orthorhombic K₂SiAs₂ [Ibam] / r2SCAN+rVV10 / density: 2.94 g/cc / energy relative to competing phases: -87 meV per atom / atomisation energy per atom: 3.14 eV per atom
orthorhombic Ti₆VIr₅ [Cmmm], (021) surface plane / r²SCAN / γ_surf: 2.38 J/m^2
tetragonal Y₅BS₄ [I4/m], (001) surface plane / r²SCAN / γ_surf: 0.77 J/m^2
lithiated spinel LiTiO₂ / r²SCAN / E_form: -2.83 eV per atom
monoclinic NaCaTiTaO₆ [P2₁] / HSE / calculated band-gap energy: 4.30 eV
cubic In₃GaBi₄ [P-43m] / r2SCAN+rVV10 / E_form: 0.06 eV per atom
Sr3Sc4O9 [R3] / r2SCAN, harmonic / maximum Γ-point phonon frequency ω_max (r²SCAN, no non-analytic term correction): 732 cm⁻¹ / most negative vibrational frequency with the r2SCAN meta-GGA (0 if all frequencies are real): -16 cm⁻¹ / lowest Γ-point optical phonon frequency (r2SCAN, negative if imaginary): 41 cm⁻¹ / phonon cutoff frequency from r2SCAN: 732 cm⁻¹ / DFT (r2SCAN) frequency of the lowest-lying period-doubling lattice mode (imaginary taken as negative): -16 cm⁻¹
cubic HgIn₂O₄ [Fd-3m] / r2SCAN, without spin-orbit coupling, over all directions / conduction-band effective mass: 0.14 mₑ